ordered In₁.₅Al₀.₅Te₃ [R3, #146]
functional: HSE12s+SOC
atomic volume: 31 A^3/atom

Nb2Si [I4/mcm]
functional: BLYP
atomic volume: 17 A^3/atom

Zn₂Cd₃S₃Se₂ [R3m, #160]
functional: MACE-MPA-0 (machine-learned potential)
remark: without LO-TO splitting
highest phonon wavenumber at q = 0 (without LO–TO splitting): 295 cm^-1

InBPSb [R3m], -1.5% uniaxial strain along [0001]
functional: r2SCAN
atomic volume: 22 A^3/atom

Hf2ScN [P63/mmc], +1.2% uniaxial strain along [11-20]
functional: PET-OMAD-S (machine-learned potential)
E_strained − E_unstrained: 1.486 meV/atom
uniaxial stress σ (positive in tension): 2.272 GPa

Ge6SSe3Te2 [Pmm2]
functional: HSE06
computed E_g: 0.4 eV

Rh3NiGa2 [Cmmm]
functional: PBEsol
E_f: -0.5 eV atom⁻¹

TiNbMoCu [F-43m, #216], +1% biaxial strain in the (001) plane, other dimensions held
functional: AM05
computed E_g: 0.0 eV